Calculated properties

1. ScRu₆P₄ (P6̄m2, no. 187), neutral phosphorus vacancy (6-fold site), 33-atom cell: HSE12s electronic density of states near the Fermi level (within about 0.4 eV) 0.351 states/eV per atom
2. Heusler NbRu₂Al, antimony on the ruthenium site, 25% Sb: HSE12 electronic density of states near the Fermi level (within about 0.4 eV) 0.246 states/eV per atom
3. Hf₂CuAgGe₄ (P4̄m2, no. 115): DFT (PBEsol) electronic density of states near the Fermi level (within about 0.4 eV) 0.362 states/eV per atom, formation energy referenced to the P4/nmm phases of HfCuGe₂ and HfAgGe₂ 15.31 meV atom⁻¹
4. ordered Hf₄.₅Ti₀.₅N₂ (P1̄, no. 2), middle pair: r2SCAN-L electronic density of states near the Fermi level (within about 0.4 eV) 0.561 states/eV per atom